First-principles data

## trigonal TaSn2S2Se4 [P3m1], neutral selenium vacancy (VSe) (site 3 of 4), supercell size: 36 atoms
vdW-DF-cx results
mean density of states in a window of roughly ±0.4 eV centred on EF: 0.294 states/eV per atom